PBEsol gives the barium calcium beryllium antimonide BaCaBeSb2 (Cmc2_1) (at 1.5 GPa) a mean atomic volume of 27.9 Å3/atom.
HSE06 gives the lanthanum nickel phosphide LaNiP (I4_1md) a mean atomic volume of 18.9 Å3/atom.
GFN1-xTB (tight binding) predicts that GeSi2 (I-4m2) (-1% biaxial strain in the (001) plane) has a mean atomic volume of 22.5 Å3/atom.
SevenNet-l3i5 (machine-learned potential) predicts that Cs3 F3 O3 Te1 (R3) has a mean atomic volume of 22.5 Å3/atom.
r2SCAN gives the tantalum cobalt phosphide Ta4CoP (I422) a mean atomic volume of 15.3 Å3/atom.
r²SCAN+rVV10 predicts that the V-Ni compound V4Ni (Fmmm) has a mean atomic volume of 12.6 Å3/atom.
PBE0 gives Cu2 Ni1 O4 Si1 (P2/m) (uniaxially strained by +0.8% along [001]) a mean atomic volume of 10.1 Å3/atom.
WC gives ordered In0.5Ga0.5P0.5Sb0.5 (R3m) (uniaxially strained by +2.4% along [0001]) a mean atomic volume of 27.8 Å3/atom.
PBEsol predicts that Ca2MgAg (Cmmm) has a mean atomic volume of 27.0 Å3/atom.
MACE-MPA-0 (machine-learned potential) predicts that the Ag-Ga-Sn compound Ag2GaSn (P4/mmm) has a mean atomic volume of 20.4 Å3/atom.
LDA gives Br2 Cl1 K3 (Cmcm) a mean atomic volume of 30.2 Å3/atom.
MS-PBEl gives the zinc tungsten fluoride ZnWF6 (P312) a mean atomic volume of 13.2 Å3/atom.
MS1 gives the cobalt platinum oxide CoPt3O6 (Cmmm) (at 4 GPa) (remark: not the ground state) a mean atomic volume of 11.0 Å3/atom.
r2SCAN predicts that ordered Fe3Al0.5Ga0.5Si2 (I4/mmm) has a mean atomic volume of 10.6 Å3/atom.
HSE06 predicts that the scandium manganese germanide ScMnGe (P-62m) has a mean atomic volume of 18.2 Å3/atom.
LDA predicts that NaLi2O9 (Imm2) has a mean atomic volume of 9.7 Å3/atom.